Simulation summary

When Zr2ScRu3 (Immm) is calculated with r²SCAN, the cell volume per atom is 17.4 Å^3/atom.